Simulation summary

## 6H-CdI2 (space group P3m1)
r2SCAN+rVV10 and r2SCAN results
centre of the most intense infrared absorption band: 85 cm⁻¹
intensity of the strongest IR band: 213 km/mol
total IR intensity: 251 km/mol
highest polar longitudinal optical phonon frequency: 150 cm⁻¹

## titanite-type CaAlSiO4F
r2SCAN meta-GGA results
centre of the most intense infrared absorption band: 444 cm⁻¹
intensity of the strongest IR band: 794 km/mol
total IR intensity: 5281 km/mol
highest polar longitudinal optical phonon frequency: 1034 cm⁻¹

## HoSI (space group Pmmn)
r2SCAN+rVV10 and r2SCAN results
centre of the most intense infrared absorption band: 249 cm⁻¹
intensity of the strongest IR band: 481 km/mol
total IR intensity: 907 km/mol
highest polar longitudinal optical phonon frequency: 339 cm⁻¹

## K3AuGe4 (space group Pmmn)
r2SCAN meta-GGA results
centre of the most intense infrared absorption band: 109 cm⁻¹
intensity of the strongest IR band: 124 km/mol
total IR intensity: 469 km/mol
highest polar longitudinal optical phonon frequency: 264 cm⁻¹